1. zinc-blende GaAs in F-43m, As on Ga's site next to S on As's site, charge +1, C3v symmetry: HSE06 at r²SCAN's lattice average S–Ga bond length (3 bonds of the defect S, 64-site supercell, single k-point) 2.352 Å